| Compound | System | Functional | Remark | Reaction energy from the separated reactants to the adsorbed products [eV] | Overall energy change of reaction from isolated reactants to isolated products [eV] |
|---|---|---|---|---|---|
| amorphous HfO₂ surface bearing 6.7 OH groups per nm² | reaction O-H* + HfCpCl3 → O-HfCl3* + CpH (HfCpCl3 = trichloro(cyclopentadienyl)hafnium) at a full inhibitor layer of acetic acid (bound by AcOH + OH* → C2H3O2* + H2O; 6.7 per nm²), less one molecule per cell,, slab cell with a surface area of 1.19 nm² | optB88-vdW//r2SCAN+rVV10 | not checked against measurements; a surface atom is drawn up, over an unknown barrier; one patch of a glass that a learned potential made | -0.82 | -0.32 |